First-principles data

α-palladium dichloride, temperature: 600, doping: 21 by a constant relaxation time in r2SCAN with spin-orbit coupling → Seebeck coefficient at 600 K and an electron concentration of 10²¹ cm⁻³ in the constant relaxation time approximation -232 μV/K, CRTA Seebeck coefficient α at a p-type doping level of 10²¹ cm⁻³ and 600 K 98 μV/K
cubic Ba₂TiSnO₆ [Fm3̄m, #225], temperature: 600, bands: hse06, doping: 21 by Boltzmann transport at a constant relaxation time (r2SCAN's bands fitted to HSE06's, with spin-orbit coupling) → Seebeck coefficient at 600 K and an electron concentration of 10²¹ cm⁻³ in the constant relaxation time approximation -192 μV/K, m*_cond (n-type, n = 10²¹ cm⁻³, T = 600 K) 1.81 m_e, electron complexity factor at 600 K and n = 10²¹ cm⁻³ 3.9, n-type PF_max (600 K, τ = 10 fs) 57.1 μW/(cm K²), best-axis power factor S²σ at optimal electron doping at 600 K for a relaxation time of 10 fs 57.1 μW/(cm K²), thermoelectric power factor (PF) anisotropy ratio, best/worst axis, with electron doping optimized for the best axis (T = 600 K) 1.0
orthorhombic ScOCl (scandium oxychloride) [Pmmn, #59], temperature: 600, doping: 21 by a constant relaxation time in r2SCAN with spin-orbit coupling → Seebeck coefficient at 600 K and an electron concentration of 10²¹ cm⁻³ in the constant relaxation time approximation -183 μV/K, CRTA Seebeck coefficient α at a p-type doping level of 10²¹ cm⁻³ and 600 K 220 μV/K
Cs2Ni3S4 [Fddd], temperature: 600, bands: hse06, doping: 21 by Boltzmann transport at a constant relaxation time (r2SCAN's bands fitted to HSE06's, with spin-orbit coupling) → Seebeck coefficient at 600 K and an electron concentration of 10²¹ cm⁻³ in the constant relaxation time approximation -143 μV/K, m*_cond (n-type, n = 10²¹ cm⁻³, T = 600 K) 1.53 m_e, electron complexity factor at 600 K and n = 10²¹ cm⁻³ 2.5, n-type PF_max (600 K, τ = 10 fs) 40.0 μW/(cm K²), best-axis power factor S²σ at optimal electron doping at 600 K for a relaxation time of 10 fs 55.8 μW/(cm K²), thermoelectric power factor (PF) anisotropy ratio, best/worst axis, with electron doping optimized for the best axis (T = 600 K) 6.1
orthorhombic ScSeCl [Pmmn, #59], temperature: 600, doping: 21 by a constant relaxation time in r2SCAN with spin-orbit coupling → Seebeck coefficient at 600 K and an electron concentration of 10²¹ cm⁻³ in the constant relaxation time approximation -155 μV/K, CRTA Seebeck coefficient α at a p-type doping level of 10²¹ cm⁻³ and 600 K 30 μV/K
tetragonal CuCl (cuprous chloride) [P4₂/ncm, #138], temperature: 600, doping: 21 by a constant relaxation time in r2SCAN with spin-orbit coupling → Seebeck coefficient at 600 K and an electron concentration of 10²¹ cm⁻³ in the constant relaxation time approximation -52 μV/K, CRTA Seebeck coefficient α at a p-type doping level of 10²¹ cm⁻³ and 600 K 159 μV/K
rhombohedral Li₃TlTiSe₄ [R3m, #160], temperature: 600, doping: 21 by a constant relaxation time in r2SCAN with spin-orbit coupling → Seebeck coefficient at 600 K and an electron concentration of 10²¹ cm⁻³ in the constant relaxation time approximation -170 μV/K, CRTA Seebeck coefficient α at a p-type doping level of 10²¹ cm⁻³ and 600 K 211 μV/K
CeCu2P2 [P-3m1], temperature: 600, doping: 21 by a constant relaxation time in r2SCAN with spin-orbit coupling → Seebeck coefficient at 600 K and an electron concentration of 10²¹ cm⁻³ in the constant relaxation time approximation -213 μV/K, CRTA Seebeck coefficient α at a p-type doping level of 10²¹ cm⁻³ and 600 K 215 μV/K
cubic Mg₃NbON₃ [Pm3̄m, #221], temperature: 600, bands: hse06, doping: 21 by Boltzmann transport at a constant relaxation time (r2SCAN's bands fitted to HSE06's, with spin-orbit coupling) → Seebeck coefficient at 600 K and an electron concentration of 10²¹ cm⁻³ in the constant relaxation time approximation -65 μV/K, m*_cond (n-type, n = 10²¹ cm⁻³, T = 600 K) 0.30 m_e, electron complexity factor at 600 K and n = 10²¹ cm⁻³ 7.2, n-type PF_max (600 K, τ = 10 fs) 62.2 μW/(cm K²), best-axis power factor S²σ at optimal electron doping at 600 K for a relaxation time of 10 fs 62.2 μW/(cm K²), thermoelectric power factor (PF) anisotropy ratio, best/worst axis, with electron doping optimized for the best axis (T = 600 K) 1.0
rhombohedral Li₂Mo₃S₄ [R3̄, #148], temperature: 600, bands: hse06, doping: 21 by Boltzmann transport at a constant relaxation time (r2SCAN's bands fitted to HSE06's, with spin-orbit coupling) → Seebeck coefficient at 600 K and an electron concentration of 10²¹ cm⁻³ in the constant relaxation time approximation -156 μV/K, m*_cond (n-type, n = 10²¹ cm⁻³, T = 600 K) 3.02 m_e, electron complexity factor at 600 K and n = 10²¹ cm⁻³ 1.1, n-type PF_max (600 K, τ = 10 fs) 24.2 μW/(cm K²), best-axis power factor S²σ at optimal electron doping at 600 K for a relaxation time of 10 fs 28.2 μW/(cm K²), thermoelectric power factor (PF) anisotropy ratio, best/worst axis, with electron doping optimized for the best axis (T = 600 K) 1.7
cubic Tl₂PdCl₆ [Fm3̄m, #225], temperature: 600, doping: 21 by a constant relaxation time in r2SCAN with spin-orbit coupling → Seebeck coefficient at 600 K and an electron concentration of 10²¹ cm⁻³ in the constant relaxation time approximation -77 μV/K, CRTA Seebeck coefficient α at a p-type doping level of 10²¹ cm⁻³ and 600 K 237 μV/K
Ba2MgCl6 [Fm-3m], temperature: 600, doping: 21 by a constant relaxation time in r2SCAN with spin-orbit coupling → Seebeck coefficient at 600 K and an electron concentration of 10²¹ cm⁻³ in the constant relaxation time approximation -52 μV/K, CRTA Seebeck coefficient α at a p-type doping level of 10²¹ cm⁻³ and 600 K 270 μV/K
delafossite CuNbN₂, temperature: 600, bands: hse06, doping: 21 by Boltzmann transport at a constant relaxation time (r2SCAN's bands fitted to HSE06's, with spin-orbit coupling) → Seebeck coefficient at 600 K and an electron concentration of 10²¹ cm⁻³ in the constant relaxation time approximation -95 μV/K, m*_cond (n-type, n = 10²¹ cm⁻³, T = 600 K) 0.57 m_e, electron complexity factor at 600 K and n = 10²¹ cm⁻³ 5.1, n-type PF_max (600 K, τ = 10 fs) 44.5 μW/(cm K²), best-axis power factor S²σ at optimal electron doping at 600 K for a relaxation time of 10 fs 48.9 μW/(cm K²), thermoelectric power factor (PF) anisotropy ratio, best/worst axis, with electron doping optimized for the best axis (T = 600 K) 1.4
rhombohedral BaPtH₆ [R3̄m, #166], temperature: 600, doping: 21 by a constant relaxation time in r2SCAN with spin-orbit coupling → Seebeck coefficient at 600 K and an electron concentration of 10²¹ cm⁻³ in the constant relaxation time approximation -105 μV/K, CRTA Seebeck coefficient α at a p-type doping level of 10²¹ cm⁻³ and 600 K 103 μV/K
orthorhombic TiSe₃ (titanium triselenide) [Pmmn, #59], temperature: 600, doping: 21 by a constant relaxation time in r2SCAN with spin-orbit coupling → Seebeck coefficient at 600 K and an electron concentration of 10²¹ cm⁻³ in the constant relaxation time approximation -140 μV/K, CRTA Seebeck coefficient α at a p-type doping level of 10²¹ cm⁻³ and 600 K 79 μV/K
cubic NaCu₃TiSe₄ [P4̄3m, #215], temperature: 600, doping: 21 by a constant relaxation time in r2SCAN with spin-orbit coupling → Seebeck coefficient at 600 K and an electron concentration of 10²¹ cm⁻³ in the constant relaxation time approximation -144 μV/K, CRTA Seebeck coefficient α at a p-type doping level of 10²¹ cm⁻³ and 600 K 121 μV/K
Li2ZrP2 [P-3m1], temperature: 600, doping: 21 by a constant relaxation time in r2SCAN with spin-orbit coupling → Seebeck coefficient at 600 K and an electron concentration of 10²¹ cm⁻³ in the constant relaxation time approximation -76 μV/K, CRTA Seebeck coefficient α at a p-type doping level of 10²¹ cm⁻³ and 600 K 57 μV/K